DFT results

monoclinic Hf2MoWO10 (Pm, No. 6), +0.5% biaxial strain in the (001) plane; r²SCAN (remark: doubtful); hole effective mass mh* harmonically averaged over directions: 2.818 m_e